[r2SCAN meta-GGA] MgZn3As3 [Imm2]: B0 = 62 GPa
[r2SCAN meta-GGA] Mg2FeTi3N6 [P21/m]: B0 = 226 GPa
[r2SCAN meta-GGA] Mo6Ni3GaN2 [P21]: B0 = 278 GPa
[r2SCAN meta-GGA] AgCu3I4 [Pmn21]: B0 = 39 GPa
[r2SCAN meta-GGA] Cr4GaB4 [Pmmn]: B0 = 231 GPa
[r²SCAN+rVV10] In3Te4Se [R-3m]: B0 = 39 GPa
[r²SCAN+rVV10] YbAl2Se4 [Cccm]: B0 = 42 GPa
[r2SCAN meta-GGA] Co8Pt16BP3 [P4/mmm]: B0 = 225 GPa
[r2SCAN meta-GGA] Pd3Se4 [Fd-3m]: B0 = 96 GPa
[r²SCAN+U] MnTa(PO4)3 [R-3]: B0 = 62 GPa
[r2SCAN meta-GGA] Al39HfN40 [Cm]: B0 = 207 GPa
[r2SCAN meta-GGA] CuGe2 [Cmcm]: B0 = 77 GPa
[r²SCAN+rVV10] Ba5(BO3)3Br [Pnma]: B0 = 55 GPa
[r2SCAN meta-GGA] NaNi30Zn20InGe4 [C2/m]: B0 = 163 GPa
[r²SCAN+rVV10] Hg3CdTe2S2 [C2]: B0 = 51 GPa
[r²SCAN+rVV10] PoTeO4 [P21/c]: B0 = 67 GPa